| Formula | Theory | Minimum adsorbate–surface C–Al distance [Å] | Minimum adsorbate–surface O–Al distance [Å] | Minimum adsorbate–surface O–Cu distance [Å] | r_max(C–H), adsorbate-internal bonds [Å] | C–O bond distance in the adsorbate [Å] |
|---|---|---|---|---|---|---|
| HCHO on the θ-CuAl₂(101) surface terminated by Al and Cu | rev-vdW-DF2 | 2.03 | 1.81 | 2.11 | 1.11 | 1.45 |